Calculated properties

Calculations on the reaction Ru(PhEt)(Et-chd) → Ru(PhEt)* + Et-chd (Ru(PhEt)(Et-chd) = (1-ethyl-1,4-cyclohexadiene)(ethylbenzene)ruthenium) at a full inhibitor layer of butylphosphonic acid (bound by BuPO3H2 + OH* → PC4H10O3* + H2O; 3.4 per nm²), less one molecule per cell, on a-SiO<sub>2</sub> with an OH site density of 4.1 sites/nm² (cell footprint 1.45 nm², gas pressure set to 10 Pa) with transition-state theory on rev-vdW-DF2//r²SCAN+rVV10 (remark: not checked against measurements; from a constrained structure, not a true saddle; one patch of a glass that a learned potential made; the constraint may raise the top; the slab has a lower form; the true top may be higher; with estimated vibrations) yield a log10 of the forward rate constant from the adsorbed state (s⁻¹) at 250 °C of -18.9. Calculations on the reaction PH2(tBu) → PH2* + tBu* (PH2(tBu) = (tert-butyl)phosphine) on clean Si<sub>0.5</sub>Ge<sub>0.5</sub>(100)-p(2×2) with buckled dimers (cell footprint 1.22 nm², gas pressure set to 10 Pa) with transition-state theory on HSE06-D3(BJ)//r²SCAN+rVV10 (remark: r2SCAN+rVV10 missed its lab check on sticking probabilities; a lower path may exist; one random arrangement of the alloy; with estimated vibrations) yield a log10 of the forward rate constant from the adsorbed state (s⁻¹) at 250 °C of -15.0. Calculations on the reaction EtOH → OEt* + H* (by O-H scission, opening one of the surface's Si-N bonds; EtOH = ethanol) on β-Si<sub>3</sub>N<sub>4</sub>(0001) with 6.0 OH/nm² and 6.0 NH/nm² (cell footprint 1.50 nm², gas pressure set to 10 Pa) with transition-state theory on optB88-vdW//r²SCAN+rVV10 (remark: r2SCAN+rVV10 missed its lab check on sticking probabilities; the slab has a lower form; with estimated vibrations) yield a log10 of the forward rate constant from the adsorbed state (s⁻¹) at 250 °C of -8.6. Calculations on the reaction [C6H5N]H* + Mo(NMe2)4 → [C6H5N]Mo(NMe2)3* + HNMe2 (Mo(NMe2)4 = tetrakis(dimethylamido)molybdenum) at a full inhibitor layer of aniline (bound by aniline → C6H6N* + ½ H2; 4.5 per nm²), less one molecule per cell, on bare TiN(100) (1.78 nm² cell, gas at 10 Pa) with transition-state theory on rev-vdW-DF2//r²SCAN+rVV10 (remark: not checked against measurements; with estimated vibrations) yield a log10 of the forward rate constant from the adsorbed state (s⁻¹) at 250 °C of -13.0. Calculations on the reaction Ru(EtCp)2 → Ru(EtCp)* + EtCp* (Ru(EtCp)2 = bis(ethylcyclopentadienyl)ruthenium) at a full inhibitor layer of butylphosphonic acid (bound by BuPO3H2 → PC4H10O3* + ½ H2; 5.4 per nm²) on clean W(110) (cell footprint 1.48 nm², gas pressure set to 10 Pa) with transition-state theory on optB88-vdW//r²SCAN+rVV10 (remark: not checked against measurements; a surface atom is drawn up, over an unknown barrier; from a constrained structure, not a true saddle; its electronic state is in doubt; with estimated vibrations) yield a log10 of the forward rate constant from the adsorbed state (s⁻¹) at 250 °C of -74.8. With transition-state theory on optB88-vdW//r²SCAN+rVV10, we obtain for the reaction Mo(C6H6)* + H2 → MoH(C6H6)* + H* (with that H on an atom that held the fragment) on amorphous Al2O3 with 7.2 OH per nm², carrying the product of Mo(C6H6)2 → Mo(C6H6)* + C6H6 (1.11 nm² cell, gas at 10 Pa) (remark: not checked against measurements; a lower path may exist; one patch of a glass that a learned potential made; the precursor's own reaction is doubtful; the saddle may be that of another motion; the slab has a lower form; with estimated vibrations) a log10 of the forward rate constant from the adsorbed state (s⁻¹) at 250 °C of -6.0. Calculations on the reaction Hf(MeCp)2Me(OMe) → Hf(MeCp)2(OMe)* + Me* (Hf(MeCp)2Me(OMe) = methoxo(methyl)bis(methylcyclopentadienyl)hafnium) on hydroxylated m-ZrO<sub>2</sub>(-111) with 4.5 bridging OH/nm² (cell footprint 1.33 nm², gas pressure set to 10 Pa) with transition-state theory on rev-vdW-DF2//r²SCAN+rVV10 (remark: this method missed its lab check on sticking probabilities; includes a rearrangement of the surface; with estimated vibrations) yield a log10 of the forward rate constant from the adsorbed state (s⁻¹) at 250 °C of 4.3. With transition-state theory on HSE06-D3(BJ)//r²SCAN+rVV10, we obtain for the reaction Hf(NMe2)4 → HfC8H24N4(H)* (in which the surface's O-H bond parts, with what it took from the surface in brackets; Hf(NMe2)4 = tetrakis(dimethylamido)hafnium) at a full inhibitor layer of 3-hexyne (bound by hexyne + H* → C6H11*; 2.5 per nm²) on a-HfO<sub>2</sub> with an OH site density of 6.7 sites/nm² (cell footprint 1.19 nm², gas pressure set to 10 Pa) (remark: not checked against measurements; one patch of a glass that a learned potential made; with estimated vibrations) a log10 of the forward rate constant from the adsorbed state (s⁻¹) at 250 °C of -0.8. Calculations on the reaction PhCOOH → C7H5O2* + H* (by C-H scission; PhCOOH = benzoic acid) on clean Cu(111) (cell footprint 0.88 nm², gas pressure set to 10 Pa) with transition-state theory on rev-vdW-DF2//r²SCAN+rVV10 (remark: this method missed its lab check on sticking probabilities; with estimated vibrations) yield a log10 of the forward rate constant from the adsorbed state (s⁻¹) at 250 °C of -1.5. Calculations on the reaction Hf(MeCp)2Me(OMe) → Hf(MeCp)2(OMe)* + Me* (Hf(MeCp)2Me(OMe) = methoxo(methyl)bis(methylcyclopentadienyl)hafnium) at a full inhibitor layer of butanal (bound by butanal → C4H7O* + ½ H2; 3.8 per nm²) on clean Ru(0001) (cell footprint 1.57 nm², gas pressure set to 10 Pa) with transition-state theory on optB88-vdW//r²SCAN+rVV10 (remark: not checked against measurements; with estimated vibrations) yield a log10 of the forward rate constant from the adsorbed state (s⁻¹) at 250 °C of -4.5. Calculations on the reaction Si-H* + Mo(NMe2)4 → Si-NMe2* + MoH(NMe2)3 (Mo(NMe2)4 = tetrakis(dimethylamido)molybdenum) on H-passivated Si(100)-2×1 with each dimer atom bonded to one H (cell footprint 1.18 nm², gas pressure set to 10 Pa) with transition-state theory on rev-vdW-DF2//r²SCAN+rVV10 (remark: this method missed its lab check on sticking probabilities; an electron probably moves on adsorption; from a constrained structure, not a true saddle; with estimated vibrations) yield a log10 of the forward rate constant from the adsorbed state (s⁻¹) at 250 °C of 4.4. Calculations on the reaction [C5H4N]* + Ru(EtCp)2 → EtCp* + [C5H4N]Ru(EtCp)* (Ru(EtCp)2 = bis(ethylcyclopentadienyl)ruthenium) at a full inhibitor layer of pyridine (bound by pyridine → C5H4N* + ½ H2; 4.6 per nm²) on clean Mo(110) (cell footprint 1.54 nm², gas pressure set to 10 Pa) with transition-state theory on optB88-vdW//r²SCAN+rVV10 (remark: not checked against measurements; from a constrained structure, not a true saddle; with estimated vibrations) yield a log10 of the forward rate constant from the adsorbed state (s⁻¹) at 250 °C of -45.7.